Simulation summary

At the HSE06@PBE level, B1 lithium chloride shows a calculated E_gap of 7.9 eV. Experiment gives it a band gap of 9.4 eV (NaCl structure).